We ran r2SCAN+D4, Reuss's bound, as under hydrostatic pressure on manganese metasilicate clinopyroxene and found that its bulk modulus is 69 GPa. In the lab, it shows a bulk modulus of 102 GPa (clinopyroxene P21/c).
When wurtzite gallium nitride is calculated with SCAN, the bulk modulus is 203 GPa. Measurements on it find a bulk modulus of 210 GPa (hexagonal, Voigt average of measured single-crystal stiffnesses).
We ran BLYP on monoclinic copper germanium sulfide (space group #9) and found that its bulk modulus is 58 GPa.
We ran revPBE on rock-salt ytterbium monoselenide (space group #225) and found that its bulk modulus is 45 GPa. In experiments on it, the bulk modulus is 61 GPa (298 K).